When Ni4 Y3 Zn7 [#12] is calculated with r2SCAN, the electronic DOS at the Fermi energy is 0.50 per eV per atom.

When Al1 Ge3 La2 [#25] is calculated with r2SCAN, the electronic DOS at the Fermi energy is 0.55 per eV per atom.